DFT results

Q: What does r²SCAN give for a neutral Ti_S center (4-fold site) in a sheet of TiS3 (titanium trisulfide) (32-atom cell, Ti-rich)?
A: The energy of formation is 0.74 eV.

Q: What does r²SCAN give for a Cr_Ru center in SrRuO3 (SRO) (I4/mcm, tetragonal) (1 in 8) (remark: doubtful)?
A: The average DOS within approximately ±0.4 eV of the Fermi level is 0.261 states/eV per atom, the total spin moment per cell is 17.98 μB and the maximum site-projected spin moment is 2.482 μB.

Q: What does MVS give for a neutral Nb_i center in CaNb3O8 (Cm, monoclinic) (36-atom cell)?
A: The average DOS within approximately ±0.4 eV of the Fermi level is 0.371 states/eV per atom.

Q: What does optB88-vdW give for a Co_Al center (next to 8 Al and 4 Ti) in TiAl2 (I41/amd, tetragonal) (1 in 16) (remark: doubtful: it includes the strain energy of another functional's geometry)?
A: The substitutional energy is 0.24 eV.

Task: estimate the PBEsol result for AuAg5(1 1 0) (P4/mmm, tetragonal) (4.1 Å film).
Answer: average DOS within approximately ±0.2 eV of the Fermi level 0.276 states/eV per atom

Task: estimate the PBEsol result for Co2PtNi (P4/mmm, tetragonal).
Answer: a-axis lattice constant 3.579 angstrom and length of lattice vector c 3.653 angstrom

Q: What does HSEsol give for Hf2CSn(11-20) (R3m, rhombohedral) (4.9 Å film)?
A: The calculated band gap is 0.00 eV.

Q: What does MEAM (force field) give for Pt8Al(1 0 0) (I4/mmm, tetragonal) (4.1 Å film)?
A: The E_surf is 2.20 J m-2.

Q: What does vdW-DF-C09 give for a two-dimensional crystal of HfPt2S3Se3 (Cm, monoclinic) (3 layers) (remark: doubtful)?
A: The CBM depth below vacuum is 5.29 eV.

Q: What does LDA give for a (110)-oriented film of WRu2Si (about 8 Å thick (on the ordered crystal's own axes), with Ni for the outermost Ru) (remark: doubtful)?
A: The average DOS within approximately ±0.2 eV of the Fermi level is 0.611 states/eV per atom.

Q: What does HSE06 give for In3SbS6(0 1 0) (P21/m, monoclinic) (5.8 Å film)?
A: The calculated smallest valence-to-conduction band gap at the same k-point is 1.555 eV.

Task: estimate the PET-OMat-S (machine-learned potential) result for VGa3(1 0 0) (I4/mmm, tetragonal) (3.7 Å film).
Answer: E_surf 1.26 J m-2

Task: estimate the HSE06 result for V2MoCr(1 1 0) (Fm-3m, cubic) (6.3 Å film) (remark: doubtful: it includes the strain energy of another functional's geometry).
Answer: E_surf 3.21 J m-2

Task: estimate the HISS result for a neutral Fe vacancy in EuFe4Al8 (I4/mmm) (26-atom cell).
Answer: average DOS within approximately ±0.4 eV of the Fermi level 0.260 states/eV per atom, electron spin polarization in an energy window around EF -17.51 %, total spin moment per cell 31.7 μB and maximum site-projected spin moment 6.910 μB

Q: What does MS-PBEl give for the (010) surface of HfPdSb (Pnma) (4.4 Å film) (remark: doubtful: it includes the strain energy of another functional's geometry)?
A: The E_surf is 0.99 J m-2.

Q: What does r²SCAN give for a neutral Mo_Zr center in HfZrMoN3 (P63mc, hexagonal) (48-atom cell)?
A: The average DOS within approximately ±0.4 eV of the Fermi level is 0.475 states/eV per atom.

Q: What does rev-vdW-DF2 give for Ti2NbAl9 (C2/m)?
A: The average DOS within approximately ±0.4 eV of the Fermi level is 0.359 states/eV per atom.

Task: estimate the DSH result for Cl substituting for O (3-fold site) in BaMnS2O8 (R-3) (1 in 32) (remark: doubtful).
Answer: calculated largest energy gap near the Fermi level 4.263 eV

Task: estimate the PBEsol result for Sr4Pd4Au4As4Bi3Sb (I4mm, tetragonal).
Answer: ΔEf -0.58 eV/atom

Task: estimate the PBE0-1/3 result for TlMnAlF6 (P312, trigonal).
Answer: calculated largest energy gap near the Fermi level 7.132 eV, calculated electronic gap between occupied and empty levels 7.132 eV and maximum site-projected spin moment 4.497 μB

Q: What does HSEsol give for the (110) surface of Cs2NaCrF6 (Fm-3m) (6.1 Å film)?
A: The net magnetization is 0.30 Bohr magnetons per atom.

Task: estimate the r²SCAN result for a Si_In center (14-fold site) in Ca4MgIn3 (R-3m, rhombohedral) (1 in 12).
Answer: a-axis lattice constant 5.424 angstrom, length of lattice vector c 26.64 angstrom, average distance from the dopant site to its 14 nearest neighbors 3.530 angstrom and ΔV_atom/V_atom -1.603 %

Task: estimate the PBEsol result for the (001) surface of avogadrite (KBF4) (Pnma) (10.5 Å film).
Answer: calculated band gap 7.64 eV

Task: estimate the r²SCAN result for a Cu_Ga center in CaRh3GaGe (P-6m2, hexagonal) (1 in 6).
Answer: average DOS within approximately ±0.4 eV of the Fermi level 0.485 states/eV per atom